Computed values

Crystal, Space group, Case, Method, Remark, Nb local moment for q = -1 (PAW sphere) [μB]
InAl3P4, P-43m, "Nb-for-Al substitution, atomically ordered alloy", r²SCAN, the spin is unsure, 1.59